Computed values

| Crystal | Space group | Case | Theory | Result |
|---|---|---|---|---|
| Rb2PdCl4F2 | C2/m | Ba substituting for Rb, 1 in 8 | DFT-HSE06 | calculated energy gap between occupied and unoccupied states 0.000 eV |
| Ga7P4AsSb2 | Cm | neutral As-on-Sb antisite (site 2 of 2), 28-atom cell, from the pure elements | SevenNet-l3i5 (machine-learned potential) | formation energy E_f -0.58 eV |